1. Mg₂Rh₃Ge in P-3m1, no. 164: r2SCAN meta-GGA unscreened Drude plasma energy 4.64 eV, lowest unscreened intraband plasma energy over electric-field directions 3.93 eV, lowest bulk plasmon energy 18.74 eV, αs (opaque sample) 44 %, daylight transmission at 10 nm thickness 27 %, width of the photon-energy range with hyperbolic dispersion 0.00 eV
2. ZnNiTe in R3m, no. 160: r2SCAN+rVV10 unscreened Drude plasma energy 3.79 eV, lowest unscreened intraband plasma energy over electric-field directions 1.43 eV, lowest bulk plasmon energy 1.33 eV, spectral width of the transmission window above the plasmon 0.00 eV, αs (opaque sample) 53 %, daylight transmission at 10 nm thickness 41 %
3. BaNi₂Bi₂ in C2/m, no. 12: r2SCAN meta-GGA unscreened Drude plasma energy 3.33 eV, lowest unscreened intraband plasma energy over electric-field directions 2.76 eV, lowest bulk plasmon energy 11.25 eV, αs (opaque sample) 52 %, daylight transmission at 10 nm thickness 40 %, width of the photon-energy range with hyperbolic dispersion 0.00 eV
4. Li₁₅Pd₄ in I-43d, no. 220: r2SCAN meta-GGA unscreened Drude plasma energy 3.17 eV, lowest bulk plasmon energy 6.99 eV, −ε1/ε2 at 633 nm 1.7, αs (opaque sample) 27 %, daylight transmission at 10 nm thickness 51 %, interband ε2 averaged over 800–2500 nm 38
5. CoAgAl₂ in P4/mmm, no. 123: r2SCAN meta-GGA unscreened Drude plasma energy 5.72 eV, lowest unscreened intraband plasma energy over electric-field directions 4.62 eV, lowest bulk plasmon energy 16.83 eV, αs (opaque sample) 43 %, daylight transmission at 10 nm thickness 29 %, width of the photon-energy range with hyperbolic dispersion 0.00 eV
6. YPd₃Zn₂ in P6/mmm, no. 191: r2SCAN meta-GGA unscreened Drude plasma energy 4.98 eV, lowest unscreened intraband plasma energy over electric-field directions 3.67 eV, lowest bulk plasmon energy 7.82 eV, −ε1/ε2 at 633 nm 0.28, αs (opaque sample) 34 %, daylight transmission at 10 nm thickness 26 %
7. La₈SiSe₄S₃ in R-3m, no. 166: r2SCAN+rVV10 unscreened Drude plasma energy 3.38 eV, lowest unscreened intraband plasma energy over electric-field directions 2.79 eV, lowest bulk plasmon energy 11.57 eV, αs (opaque sample) 53 %, daylight transmission at 10 nm thickness 66 %, width of the photon-energy range with hyperbolic dispersion 0.00 eV
8. Ni3Pd2Ga8 in Cmmm: r2SCAN meta-GGA unscreened Drude plasma energy 5.93 eV, lowest unscreened intraband plasma energy over electric-field directions 5.56 eV, lowest bulk plasmon energy 14.94 eV, −ε1/ε2 at 633 nm 0.53, αs (opaque sample) 32 %, daylight transmission at 10 nm thickness 33 %
9. Sc5ZrPt6 in Immm: r2SCAN meta-GGA unscreened Drude plasma energy 6.09 eV, lowest unscreened intraband plasma energy over electric-field directions 5.67 eV, lowest bulk plasmon energy 2.58 eV, spectral width of the transmission window above the plasmon 0.00 eV, −ε1/ε2 at 633 nm 0.78, αs (opaque sample) 36 %
10. Nb₆MoIr in Amm2, no. 38: r2SCAN meta-GGA unscreened Drude plasma energy 5.66 eV, lowest unscreened intraband plasma energy over electric-field directions 5.18 eV, lowest bulk plasmon energy 13.28 eV, −ε1/ε2 at 633 nm 0.32, αs (opaque sample) 31 %, daylight transmission at 10 nm thickness 15 %
11. Sr₈Pd₃Ag₂ in Cmmm, no. 65: r2SCAN meta-GGA unscreened Drude plasma energy 2.63 eV, lowest unscreened intraband plasma energy over electric-field directions 2.45 eV, lowest bulk plasmon energy 8.70 eV, −ε1/ε2 at 633 nm 0.82, αs (opaque sample) 39 %, daylight transmission at 10 nm thickness 49 %
12. ScHfRu₂ in P4/mmm, no. 123: r2SCAN meta-GGA unscreened Drude plasma energy 6.07 eV, lowest unscreened intraband plasma energy over electric-field directions 5.82 eV, lowest bulk plasmon energy 12.56 eV, αs (opaque sample) 46 %, daylight transmission at 10 nm thickness 25 %, width of the photon-energy range with hyperbolic dispersion 0.00 eV